Crystal  Space group  Functional  VB1–VB2 splitting [eV]
Sr2CdI6  P-31m  r2SCAN+rVV10  0.20
monoclinic AgBr₂ClCs₄  P2/m  r2SCAN+rVV10  2.31
monoclinic CaO₆V₂  C2/m  DFT-r2SCAN  0.13
triclinic C₅H₁₀N₇NaO₂  P1̄  r2SCAN+rVV10  0.01
monoclinic I₆KRb₃Tl₂  C2/m  r2SCAN+rVV10  0.00
Rb2LaYTe4  P2/m  r2SCAN+rVV10  0.00
hexagonal CaO  P6₃/mmc  DFT-r2SCAN  0.87
monoclinic Cl₅CsNaY  C2/c  r2SCAN+rVV10  0.00
monoclinic Ba₄I₄Si  C2/m  r2SCAN+rVV10  0.20
monoclinic DyLi₃Sm₂Te₆  C2/m  r2SCAN+rVV10  0.02
rhombohedral F₈Rb₃Tl₃Zn  R3̄m  DFT-r2SCAN  0.00
monoclinic Ca₃Cs₂F₈  C2/m  DFT-r2SCAN  0.01
orthorhombic CdMg₃O₄  Pmn2₁  DFT-r2SCAN  0.00
trigonal Be₂CaP₂  P3̄m1  DFT-r2SCAN  0.00
tetragonal Ru2Si3  P-4c2  DFT-r2SCAN  0.68
orthorhombic Cl₆H₁₂N₄PtSn  Cmce  r2SCAN+rVV10  0.00
tetragonal CaF₄Sn  P4/mmm  DFT-r2SCAN  2.88
Ra3ThS7  Imm2  r2SCAN+rVV10  0.15
Ag3AsS4  P-43n  DFT-r2SCAN  0.00
trigonal C₆H₁₅BrN₃NaO₃  P31c  r2SCAN+rVV10  0.00
orthorhombic GeK₂O₃  Cmc2₁  DFT-r2SCAN  0.00
triclinic C₉H₁₂N₂O₃S  P1̄  r2SCAN+rVV10  0.06
Ba2GaSe4  P21/c  r2SCAN+rVV10  0.00
monoclinic KLi₃Se₆Th₂  C2/m  r2SCAN+rVV10  0.00